{"compound": "amorphous InGaZnO_x (In/Ga/Zn molar ratio 2/1/2)", "system": "O atom (bonded to 3 In and 1 Ga; 2.74 Å from the defect) at interstitial H (charge -1; as H on metal; nearest metals In at 1.8 Å, In at 2.0 Å, In at 3.0 Å, Ga at 3.0 Å and Zn at 3.2 Å)", "method": "r²SCAN", "remark": "not checked against measurements; a learned potential made the glass; usually not the lowest form at this charge; without the cell's charged background, about 0.2 eV higher per unit of positive charge; with the core hole its sign may differ", "initial-state O 1s binding-energy shift (relative to its element's mean in the defect-free film) [eV]": -0.24, "initial-state O 1s binding-energy shift (relative to the same atom without the defect) [eV]": -0.40}
{"compound": "amorphous InGaZnO_x (In/Ga/Zn molar ratio 3/1/2)", "system": "O atom (bonded to 1 In, 1 Ga and 2 Zn at 1.83 to 2.34 Å), melt-quench model no. 5, without defects", "method": "r²SCAN with semicore states", "remark": "such values missed their lab check; a learned potential made the glass; the sign means little, as η is near 1", "quadrupole coupling C_Q of ¹⁷O [MHz]": 3.31}
{"compound": "diamond cubic silicon", "space_group": "Fd-3m", "system": "defect pair of an interstitial C atom and an interstitial H atom (C_i–H_i), charge 0, C1 symmetry, local vibrational mode: the 4th highest of 7", "method": "r²SCAN", "harmonic wavenumber [cm-1]": 823, "harmonic wavenumber (¹³C in place of ¹²C at the defect's C) [cm-1]": 800, "harmonic wavenumber (³⁰Si in place of ²⁸Si at a Si 1.83 Å from the defect's C) [cm-1]": 819}
{"compound": "reaction Ru(CH2CHCHCH2)(PhEt)* → Ru(cyclo[C(CH2CH2)CHCHCHCHCH])(CH2CHCHCH2)* + H* on Ru(10-15)", "system": "PhEt: ethylbenzene", "method": "harmonic transition-state theory on rev-vdW-DF2", "remark": "this method missed its lab check on barriers; DFT didn't follow the whole path; further bonds break past the saddle", "log10 of the forward rate constant in s⁻¹ (200 °C)": 5.9, "log10 of the forward rate constant in s⁻¹ (300 °C)": 6.9, "log10 of the forward rate constant in s⁻¹ (400 °C)": 7.6, "log10 of the reaction probability per collision from the gas (300 °C)": 0.0}
{"compound": "Ru(0001) (bare) versus SiOCH, represented by methylated amorphous SiO2 with 2.8 Si–CH3 and 1.4 OH per nm²", "system": "initial uptake of tricarbonyl(1,3-cyclohexadiene)ruthenium after the inhibitor trimethoxy(propyl)silane (100 Pa; a layer with a one-molecule gap in each cell wherever it stays), precursor gas at 10 Pa", "method": "transition-state theory on r²SCAN+rVV10 (no better than guessing on published processes)", "remark": "this method missed its lab check on sticking probabilities; first steps on ideal surfaces, not a film's selectivity; one patch of a glass that a learned potential made; the limits are for a further step that takes 1 s or no time; the slab may have a lower form; this approach missed its lab check on selectivity; uptake on Ru(0001) may be too high", "lower limit of log10 of the uptake rate on Ru(0001) over that on SiOCH (150 °C)": 14.6, "lower limit of log10 of the uptake rate on Ru(0001) over that on SiOCH (250 °C)": 13.1, "lower limit of log10 of the uptake rate on Ru(0001) over that on SiOCH (350 °C)": 12.0, "upper limit of log10 of the uptake rate on Ru(0001) over that on SiOCH (150 °C)": 15.6, "upper limit of log10 of the uptake rate on Ru(0001) over that on SiOCH (250 °C)": 15.1, "upper limit of log10 of the uptake rate on Ru(0001) over that on SiOCH (350 °C)": 13.5}
{"compound": "gas-phase reaction chd → cyclo[CH2CHCHCHCHCH] + H", "system": "chd: 1,3-cyclohexadiene", "method": "CCSD(T)//PBE0-D3(BJ)", "reaction enthalpy at 298 K [kJ/mol]": 317.6}
{"compound": "gas-phase dissociative ionization e⁻ + Co(MeCp) → Co⁺ + MeCp + 2 e⁻", "method": "CCSD(T)//ωB97X-D3(BJ)", "remark": "not checked against measurements; a large triples correction", "thermochemical threshold energy at 0 K [eV]": 10.72}
{"compound": "BPSG (Si28B6P4O75 model, Si:B:P = 14:3:2)", "system": "one Ne atom, transition-state geometry, one cell's bottleneck, ring composition 7 Si, 1 B, 3 P, 11 O, center 2.42 Å from the nearest unperturbed host atom, shortest guest–host distance 2.53 Å (Ne–O)", "method": "r²SCAN+rVV10", "remark": "the glass is a bond-switching model", "harmonic wavenumber of the guest with the glass held still (highest mode) [cm-1]": 220, "harmonic wavenumber of the guest with the glass held still (2nd highest mode) [cm-1]": 130}
{"compound": "Pca2₁ HfO2 with 3.12% Sr on cation sites, compensated by vacancies on 1.56% of O sites", "system": "(111) layer biaxially strained by +1%, one Hf31SrO63 quasirandom cell, no configurational averaging", "method": "r²SCAN+rVV10", "remark": "not checked against measurements", "computed band gap (counting any defect levels) [eV]": 4.2}
{"compound": "TaOBr + Br channel of gas-phase TaOBr2 dissociation", "method": "B2GP-PLYP-D3(BJ)//ωB97X-D3(BJ)", "remark": "not checked against measurements; a ground state's spin is unsure", "bond dissociation energy at 0 K [eV]": 4.67}
{"compound": "beta-silicon nitride", "space_group": "P63/m", "system": "B_i migration, path: the lowest for long-range travel along one line, charge -1", "method": "r²SCAN", "remark": "a rival form or path lies close; not checked against measurements", "migration barrier at a hydrostatic volume change of -1.5% [eV]": 0.969, "migration barrier at a hydrostatic volume change of +1.5% [eV]": 0.753, "migration barrier at -2% biaxial strain in the (001) plane [eV]": 1.715, "migration barrier at -1% strain under uniaxial stress along [100] in the most favourable orientation [eV]": 0.995, "migration barrier at +1% strain under uniaxial stress along [100] in the most favourable orientation [eV]": 0.732}
{"compound": "dissociative ionization of gaseous Ru(C2H4)(CO)3 to Ru(CO)3⁺ + C2H4 + 2e⁻ by electron impact", "method": "r²SCAN-D4//ωB97X-D3(BJ)", "remark": "not checked against measurements", "thermochemical threshold energy at 0 K [eV]": 9.30}
{"compound": "gas-phase reaction Co(C2Me2)(CO)2(NO) → Co(C2Me2)(CO)(NO) + CO", "system": "C2Me2: 2-butyne", "method": "ωB97M-V//PBE0-D3(BJ)", "remark": "this method missed its lab check; the functionals disagree widely; spin-contaminated", "bond dissociation enthalpy at 298 K [kJ/mol]": 47.6, "Gibbs energy of reaction at 298 K and 1 bar [kJ/mol]": 5, "Gibbs energy of reaction at 500 K and 1 bar [kJ/mol]": -25, "Gibbs energy of reaction at 700 K and 1 bar [kJ/mol]": -53}
{"compound": "gas-phase reaction MoOCl4 + SiH(OSiH3)3 → MoH(OSi(OSiH3)3)Cl4", "system": "second reactant: a molecular model of a hydride; surface modeled: silica", "method": "ωB97X-D3(BJ) (ωB97X-V for some structures)", "remark": "a species has a lower, rearranged form", "reaction entropy at 298 K and 1 bar [J/(mol K)]": -170.4, "zero-point contribution to the reaction enthalpy [kJ/mol]": 2.6}
{"compound": "bare TiN(100)", "system": "reaction pyridine → C5H4N* + H* (by C-H scission, with the H going to the surface's N), 1.16 nm² cell", "method": "r²SCAN+rVV10", "remark": "its electronic state is in doubt", "length of the new H-N bond in the product [Å]": 1.03}
{"compound": "Zr interstitial in a-Ti42C17N41", "system": "initial guess: largest voids, structure relaxed, mean across sites", "method": "PBEsol on r²SCAN geometries", "remark": "not checked against measurements; a learned potential made the glass", "solution energy (against bulk Zr) [eV]": -2.53}